Formula & Symmetry & Case & Functional & Remark & Result \\
\hline
Mg2Cd3ZnS6 & P3m1 & Ag substituting for Cd (site 1 of 3), 1 in 12 & PBEsol & doubtful: the moment doesn't fit the electron count, so bands are partly filled on this k-mesh & net magnetic moment of the simulation cell (spin only) 0.532 μB; highest spin magnetic moment among all atomic sites 0.107 μB \\
IrCo$_5$Al$_6$ & C2/m & Ni-for-Co substitution (site 1 of 3), 1 in 15 & PBEsol & doubtful & net magnetic moment of the simulation cell (spin only) 0.850 μB \\
ordered In$_{0.625}$Ga$_{0.375}$P$_{0.5}$As$_{0.5}$ & Cm & Ru-for-Ga substitution (site 2 of 3), 1 in 6 & WC & doubtful: the moment doesn't fit the electron count, so bands are partly filled on this k-mesh & net magnetic moment of the simulation cell (spin only) 0.553 μB; highest spin magnetic moment among all atomic sites 0.250 μB \\
akimotoite (MgSiO$_3$) & R$\bar{3}$ & Pt-for-Mg substitution, 1 in 8 & PBEsol & - & net magnetic moment of the simulation cell (spin only) 2 μB; highest spin magnetic moment among all atomic sites 1.194 μB \\
Mn2Cl2BrI & Cm & neutral Br-on-I antisite, 24-atom cell & r2SCAN & - & net magnetic moment of the simulation cell (spin only) 0.000 μB; highest spin magnetic moment among all atomic sites 4.526 μB \\
scheelite-type LuVO$_4$ & I4$_1$/a & Gd-for-Lu substitution, 1 in 4 & PBEsol+SOC & - & net magnetic moment of the simulation cell (spin only) 6.954 μB; highest spin magnetic moment among all atomic sites 6.740 μB; largest orbital moment magnitude on any atom 0.014 μB \\
Cs$_3$CdCl$_5$ & I4/mcm & neutral vacancy on the Cs sublattice (10-fold site), 36-atom cell & r2SCAN & doubtful & net magnetic moment of the simulation cell (spin only) 1 μB \\
Ba$_2$PrSbO$_6$ & R$\bar{3}$ & neutral vacancy on the Pr sublattice, 40-atom cell & r2SCAN & - & net magnetic moment of the simulation cell (spin only) 3 μB; highest spin magnetic moment among all atomic sites 1.144 μB \\